Computed values

formula; symmetry; system; functional; remark; result
LaIrSb; No. 157; v_Sb^×, 27-site supercell, all Δμ = 0 relative to the elemental phases; DFT (PBEsol); -; formation energy E_f 1.64 eV
SrMg4; No. 87; (110) slab, 10.2-Å-thick slab; HSE06 hybrid DFT; doubtful: it includes the strain energy of another functional's geometry; surface formation energy 0.65 J m⁻²